Calculated properties

We ran PBEsol on HSE06 geometries on a germanium–selenium defect pair (Ge_Si–Se_Si) in diamond cubic Si (charge +1, spin 1/2, about C3v symmetry, nucleus: Si with 4 Si at 2.36 Å, 8.13 Å from the atom with the most spin, mean of 6 alike) (remark: probably depends on the cell's size; the isotropic part lacks core polarization) and found that its isotropic hyperfine constant a(²⁹Si) is -13.9 MHz and its ²⁹Si dipolar hyperfine coupling T (A∥ = a_iso + 2T) is -0.33 MHz.
We ran HSE on a Si vacancy near the interface of pseudomorphic Si0.75Ge0.25 on Si(001) (3.4 Å from interface 1 on the Si0.75Ge0.25 side) (remark: one site in one model; shallow levels aren't counted; a nearby site is lower; a lower state of another sort isn't counted) and found that its lowest-energy charge state with the Fermi level at the Si0.75Ge0.25 valence band edge is 0.00 e and its q (E_F at Si0.75Ge0.25 CBM) is -2 e.
When vacant Ga site near the interface of pseudomorphic Al0.25Ga0.75N on GaN(0001) (4.2 Å into the Al0.25Ga0.75N from interface 1, the Ga face, (0001), of GaN against Al0.25Ga0.75N, at a site bonded to 4 N, Fermi level at the VBM of GaN, against α-Ga) is calculated with r²SCAN (remark: one site in one model; not checked against measurements), the ΔH_f (q = 0) is 7.44 eV, the ΔH_f (q = -1) is 8.38 eV, the ΔH_f (q = -2) is 9.69 eV and the ΔH_f (q = -3) is 11.38 eV.
We ran r2SCAN+rVV10//rev-vdW-DF2 on the reaction Rh(PF3)* → Rh* + PF3* on Rh(100) (remark: this method puts whole depositions too far uphill; a ligand is bound by another atom than usual) and found that its reaction energy for separately adsorbed reactants and products is -0.06 eV.
We ran DD-r2SCAN on a technetium dopant on a titanium site (Tc_Ti) in antiferrodistortive SrTiO3 (total magnetic moment 3 μB for q = 0 and 2 μB for q = -1) (remark: depends on the cell's size; may include a distortion of the host itself; from an extrapolated curve; such barriers missed their lab check, and real ones can be far lower) and found that its classical activation energy for electron capture at charge 0, from the CC diagram is 0.06 eV and its Marcus barrier for electron capture in charge state 0 is 0.06 eV.
We ran r2SCAN on HSE06 geometries on a hafnium–hafnium defect pair (Hf_Al–Hf_Al) in α-Al2O3 (charge -1, spin 1/2, about Ci symmetry, nucleus: Al with 6 O at 1.84 to 2.00 Å, 2.91 Å from the atom with the most spin, mean of 2 alike) and found that its ²⁷Al nuclear quadrupole coupling constant (NQCC) is 2.62 MHz and its site spin magnetisation (Voronoi-cell integration) is 0.003 electrons.
When a surface Si atom (bonded to 4 Ni and Si, and to O of the adsorbate; 0.1 Å above the adsorbate-free surface's top heavy atom) beside intact adsorbed HCHO on pristine (010) facet of Pnma NiSi (smallest lattice constant b) (areal coverage of 0.89 per square nanometer) is calculated with r2SCAN on r2SCAN+rVV10 geometries (remark: the thin slab distorts; the surface is metastable, as it has a lower form), the initial-state Bader charge of Si (no core hole) is 1.13 e and the Bader atomic charge q(Si) in the core-hole final state, hole charge counted is 0.49 e.
We ran ωB97M-V/C-PCM//B3LYP-D4 on cleavage of the Si-N bond of Si(NH2)2(OH)-NHSiH3, a cluster model of Si3N4, by ethanoic acid in aqueous solution (extra explicit waters: 3, etchant: 1 M, mechanism: associative) (remark: this method missed its lab check; probably overstates the barrier, as another protonated group would leave first; ωB97M-V's Si-N barriers are far below those from measured etch rates) and found that its decadic logarithm of the Eyring–Polanyi rate per bond in s⁻¹ at 25 °C with etchant at 1 mol dm⁻³ is 1.7.
We ran G₀W₀@r2SCAN + r2SCAN relaxation energies on a selenium dopant on an oxygen site (Se_O) in α-quartz GeO2 (remark: a charge may not be stable; the host's gap may be too narrow; not converged with the cell's size; not checked against measurements) and found that its ε(+2/+1) − E_v is 2.21 eV.
We ran optB88-vdW//rev-vdW-DF2 on the reaction NH3* + Cl* → NH2* + HCl* on Al/Ru-terminated RuAl(110) (remark: not checked against measurements) and found that its reaction energy for separately adsorbed reactants and products is 1.44 eV.
When bulk BAs (F-43m) in which C substitutes for 6.25% of the As (N_C = 2.3×10²¹ cm⁻³) (neutral dopants in a periodic supercell, undoped r2SCAN lattice parameters) is calculated with r²SCAN (remark: not checked against measurements), the mean Δa/a_0 (free cell) is -1.247 %, the linear lattice strain per unit dopant concentration is -5.46 Å3 and the computed strain-induced band-gap shift (dopant lattice strain only) is -0.039 eV.
When Ga segregant at the Σ3 (112)[1-10] STGB in bcc Mo (most energetically favourable site, 1 impurity atom per 0.73 nm²) is calculated with r²SCAN, the smallest Ga-Mo spacing around the Ga solute is 2.69 Å, the net Bader charge of the Ga solute is -0.26 e and the Voronoi cell volume of the Ga solute is 16.0 Å3.
When the 24 Zn atoms in amorphous In-Ga-Zn-O (In:Ga:Zn = 5:1:3) (non-defective cell, melt-quench realization 6) is calculated with r²SCAN (remark: not checked against measurements; a learned potential made the glass), the standard deviation of per-atom Zn 1s binding-energy shifts in the initial-state approximation is 0.19 eV, the initial-state min(E_B) − ⟨E_B⟩ for Zn 1s is -0.41 eV and the max. initial-state Zn 1s BE shift (vs. the mean of these Zn atoms) is 0.41 eV.
When a Zn atom (bonded to 4 O; 3.50 Å from the defect) at an O vacancy (charge +2; the missing O was bonded to 2 In and 2 Zn; nearest metals Zn at 2.2 Å, Zn at 2.7 Å, In at 2.8 Å, In at 3.0 Å and Zn at 3.1 Å) in amorphous In-Zn mixed oxide with a molar In-to-Zn ratio of 1:2 is calculated with r²SCAN (remark: such values missed their lab check; a learned potential made the glass), the ⁶⁷Zn NMR quadrupolar coupling parameter C_Q is 25.3 MHz and the quadrupolar asymmetry parameter η_Q is 0.60.
When lithium diffusion via vacancies in MoP (space group P-6m2) (Mo-substitutional, in a pair with V_Mo, rich limits at Δμ_i = 0 or zero vacancy formation energy, whichever is reached first, without other compounds) is calculated with r²SCAN (remark: this method missed its lab check; a structure wasn't relaxed in its final electronic state; a saddle isn't fully relaxed; diffusion in real samples may be far faster), the E_a for diffusion, equilibrium c_v, Mo-rich is 6.03 eV and the E_a for diffusion, equilibrium c_v, P-rich is 4.61 eV.
We ran transition-state theory on r2SCAN on r2SCAN+rVV10 geometries on one triplet O2 molecule in a-MgAl2O4 (remark: not checked against measurements; a learned potential made the glass; the search can miss sites where the gas takes an electron or reacts; for the intact gas, which may also react with the glass; uncertain by an order of magnitude or more; a real film may be far more permeable; in some cells the gas is partly an ion, which semilocal DFT favours, or some of the gas's spin passes to the glass, or one of the path's saddles is unconfirmed, so the barrier may be too low, or a lower path may be missing, or what the saddle joins is unconfirmed, or another electronic state may be lower, or the top is approximate, as no saddle converged, or the gas reacts beyond the saddle, or the barrier is only a lower bound for its path) and found that its 5-cell median of log₁₀ permeability at 25 °C in the dilute limit, with permeability in mol·m/(m²·s·Pa) is -75.3, its 5-cell median of log₁₀ permeability at 200 °C in the dilute limit, with permeability in mol·m/(m²·s·Pa) is -53.3 and its 5-cell median of log₁₀ permeability at 400 °C in the dilute limit, with permeability in mol·m/(m²·s·Pa) is -42.1.
When a hafnium–hafnium defect pair (Hf_La–Hf_La) in hexagonal La2O3 (most favourable atomic arrangement for each defect charge) is calculated with r²SCAN (remark: its two charges lie on unlike sites or axes; not checked against measurements), the ε(+2/0) − E_v is 3.84 eV.
When the reaction W(C6H6)2(g) + 6 H2(g) → W(s) + 6 C2H4(g) is calculated with ωB97M-V with measured sublimation enthalpies (remark: this method missed its lab check), the ΔH_298K for the reaction is -1.42 eV.
When P63mc GaN containing 1.2×10²¹ cm⁻³ of Y_Ga substitutional defects (2.78% of Ga sites) (neutral dopants in a periodic supercell, undoped r2SCAN lattice parameters, without SOC) is calculated with LAK on r2SCAN geometries (remark: not checked against measurements), the number of free carriers each dopant contributes to the host bands is 0.00.
When Si–Si backbond rupture by NH2O⁻ in an aqueous medium at a Si(111) site modeled as a SiH-Si corner of a Si10 cage with H termination (extra explicit waters: 3, etchant: 1 M, mechanism: associative) is calculated with PBE0-D3(BJ)/SMD//B3LYP-D4 (remark: this method missed its lab check; the change with temperature is unreliable), the decadic logarithm of the Eyring–Polanyi rate per bond in s⁻¹ at 80 °C with etchant at 1 mol dm⁻³ is -0.6.
We ran r2SCAN with a full core hole on an O atom (of a hydroxyl; neighbours Ga at 1.88 Å (which has 4 O), Zn at 2.07 Å (5 O); H at 0.969 Å; 0.97 Å from the defect) at interstitial H (charge +1; as a hydroxyl; nearest metals Ga at 2.4 Å, Zn at 2.5 Å, Ga at 2.8 Å, Zn at 2.9 Å and Ga at 3.1 Å) in amorphous In-Ga-Zn-O (In:Ga:Zn = 3:2:1) (remark: such values missed their lab check; a learned potential made the glass) and found that its shift in the O K-edge absorption threshold with respect to the same atom without the defect is 1.19 eV and its O K-edge XAS centroid shift vs. the same atom in the defect-free structure is 0.51 eV.
We ran HSE on a carbon–gallium defect pair (C_As–Ga_As) in zinc-blende GaAs (charge 0, spin 1/2, about Cs symmetry, nucleus: As with 4 Ga at 2.46 to 2.48 Å, 3.79 Å from the atom with the most spin, mean of 2 alike) (remark: probably depends on the cell's size; the isotropic part lacks core polarization; in a test radical the isotropic part was over 25% off the all-electron value) and found that its ⁷⁵As A-tensor principal value closest to zero is 8.57 MHz, its arsenic-75 hyperfine tensor eigenvalue with the middle absolute value is 10.9 MHz and its arsenic-75 hyperfine tensor eigenvalue with the largest absolute value is 42.8 MHz.
We ran rev-vdW-DF2 on the reaction Hf(HCl)Cp2(NH)Cl* → HfCp2(NH)Cl* + HCl* on Hf/N-terminated HfN(100) (remark: the barrier may be far too high, as the path may not begin at the reactant's lowest pose; a reactant or product has no intact minimum) and found that its Hf-Cl bond length in the transition state (breaking bond) is 3.36 Å, its ν‡ (magnitude of the imaginary frequency, fixed slab) is 24 1/cm, its net Bader charge of the adsorbate at the transition state is -0.95 e and its ZPE difference between transition state and initial state is 0.12 eV.
When the gas-phase silylation RuF5 + SiHCl3 → Ru(SiCl3)F4 + HF is calculated with ωB97X-D3(BJ) (remark: a species has a lower, rearranged form), the reaction entropy ΔS_r (298 K, 1 bar) is -19.0 J/(mol K) and the zero-point energy correction to the reaction enthalpy is -2.6 kJ/mol.